Calculated properties

Task: estimate the transition-state theory on ωB97M-V//r2SCAN+rVV10 result for the reaction NH2* + PhCOOH → C7H5O2* + NH3 (PhCOOH = benzoic acid) on a-Si3N4 with 4.3 NH2/nm² and 4.3 NH/nm² (surface cell area 1.16 nm², p = 10 Pa) (remark: not checked against measurements; its edge-sharing tetrahedra may be unusually reactive; one patch of a glass that a learned potential made; the slab has a lower form).
Answer: Arrhenius activation energy for desorption of the gaseous product at 250 °C 0.20 eV and log10[k_des(product) (s⁻¹)] at 250 °C 13.0

Q: What does DFT (LDA) give for magnesium- and silicon-codoped wurtzite AlN, with 16.7% and 16.7% of cation sites occupied, respectively ((0001) film, biaxial strain ε = -1%, one Al32Mg8Si8N48 quasirandom cell, no domain walls) (remark: not checked against measurements)?
A: The elastic stiffness constant C11 is 383 GPa, the elastic stiffness constant C12 is 151 GPa, the elastic stiffness constant C13 is 112 GPa, the elastic stiffness constant C33 is 364 GPa and the elastic stiffness constant C44 is 103 GPa.

Q: What does HSE06 on r2SCAN geometries give for an O atom (bonded to 1 In, 1 Ga and 1 Zn at 1.81 to 2.08 Å) in a-In–Ga–Zn–O with cation ratio In:Ga:Zn = 4:1:1 (defect-free quenched configuration #2) (remark: such values missed their lab check; a learned potential made the glass)?
A: The ¹⁷O quadrupolar coupling constant C_Q is 5.27 MHz.

Q: What does DFT-PBEsol give for aluminum-site ruthenium (RuAl) in L12 Al3Sc (space group Pm-3m) (remark: not checked against measurements)?
A: The defect relaxation volume is -2.9 Å³, the minimum dE_f/dε over defect orientations for biaxial tensile strain in the (001) plane is 17 meV/%, the (dE_f/dε_∥)_max over orientations, (001) biaxial strain, tension positive is 30 meV/%, the minimum ∂E_form/∂ε over orientations, uniaxial tension along [100] with lateral relaxation is 7 meV/% and the rate of change of the formation energy with uniaxial-stress tensile strain along [100], highest value over orientations is 17 meV/%.